transition-state theory on rev-vdW-DF2//r2SCAN+rVV10 gives the reaction Sn-O-H* + ZnEt2 → Sn-O-ZnEt* + C2H6 (next cycle's ligand exchange; following O-H* + SnCl4 → O-SnCl3* + HCl and then O-SnCl3* + H2O → O-SnCl2(OH)* + HCl and then O-SnCl2(OH)* + H2O → O-SnCl(OH)2* + HCl and then O-SnCl(OH)2* + H2O → O-Sn(OH)3* + HCl; the grafted Sn is bonded to one O and one OH of the surface) on hydroxylated α-cristobalite SiO2(101) (single silanols, 4.9 OH/nm²) (1.63 nm² cell) (remark: r2SCAN+rVV10 missed its lab check on barriers; the starting surface has a lower form) a log10 of the rate of crossing the barrier in s⁻¹ (from the gas at 1 Torr, per free site, 100 °C) of 1.7, a log10 of the rate of crossing the barrier in s⁻¹ (from the gas at 1 Torr, per free site, 200 °C) of 1.5, a log10 of the rate of crossing the barrier in s⁻¹ (from the gas at 1 Torr, per free site, 300 °C) of 1.4, a log10 of the rate of crossing the barrier in s⁻¹ (from the gas at 1 Torr, per free site, 400 °C) of 1.4, a log10 of the rate constant of crossing the barrier in s⁻¹ (from the adsorbed state, 100 °C) of 5.8 and a log10 of the rate constant of crossing the barrier in s⁻¹ (from the adsorbed state, 200 °C) of 7.3.